DFT results

transition-state theory on r2SCAN+rVV10 (no better than guessing on published processes) gives the initial uptake of HfCl4 after the inhibitor butanal (100 Pa; a layer with a one-molecule gap in each cell wherever it stays) on clean Ru(0001) surface versus an a-SiO2 surface with 4.1 OH groups per nm² (precursor pressure of 10 Pa) (remark: this method missed its lab check on sticking probabilities; first steps on ideal surfaces, not a film's selectivity; one patch of a glass that a learned potential made; the slab has a lower form; this approach missed its lab check on selectivity; uptake on Ru(0001) may be too high) a log10[uptake rate on Ru(0001) / uptake rate on SiO2] at 150 °C of 0.0, a log10[uptake rate on Ru(0001) / uptake rate on SiO2] at 250 °C of 0.0 and a log10[uptake rate on Ru(0001) / uptake rate on SiO2] at 350 °C of 0.0.